compound	space group	case	theory	remark	result	expt.
ordered AlP0.8As0.2	Imm2, #44	-	DFT (PBEsol)	-	bulk modulus 84 GPa	-
ordered LiCl0.5I0.5	I-42d, #122	biaxial ε_∥ = +3%, (001) plane	evGW0@PBEsol	-	computed band gap 6.75 eV	-
CuCoWTi	Pmmm, #47	under uniaxial strain of +1% in the [001] direction	HISS	-	lowest optical phonon at the zone centre (negative if imaginary) 119.1 cm⁻¹	-
ZrY2C2N	C2/m, #12	-	PET-OMat-S (machine-learned potential)	-	energy of formation -0.83 eV/atom	-
Mg2Sr2SiGe	P4mm, #99	uniaxial ε_[110] = -2.25%, ε_⊥ = 0	HSE06 hybrid DFT	-	computed band gap 0.00 eV	-
strontium indate	Pnma, #62	biaxial ε_∥ = -0.8%, (001) plane	r2SCAN meta-GGA	without LO-TO splitting	top optical phonon 604 cm-1	-
PtTa3Hf2	R-3m, #166	-	DFT (PBEsol)	-	elastic constant C33 320.9 GPa; elastic constant C44 80.06 GPa; Poisson's ratio (Hill average) 0.313; longitudinal speed of sound in a polycrystal 4.296 km/s; transverse speed of sound in a polycrystal 2.240 km/s; elastic Debye temperature 281.0 K	-
Ag4CdCaS4	C2/m, #12	-	PET-OMAD-S+D3(BJ) (machine-learned potential)	-	energy of formation -0.60 eV/atom	-
InScY2N4	Pmmm, #47	pressurized to 10 GPa	DFT (PBEsol)	-	volume 12.5 Å³/atom	-
Sn3Se4Te2	P-3m1, #164	lattice fixed to that of Pt3Se4Te2	rVV10	without LO-TO splitting	top optical phonon 210 cm-1	-
Nb2SiC	P6_3/mmc, #194	lattice fixed to that of Nb2GaC	LAK	-	density of states within about 0.2 eV of the Fermi level 0.519 states/eV per atom	-
In2Ag	P4/mmm, #123	-	optB88-vdW	-	computed band gap 0.00 eV	In2Ag (C16, I4/mcm): band gap 0 eV (a metal, no gap)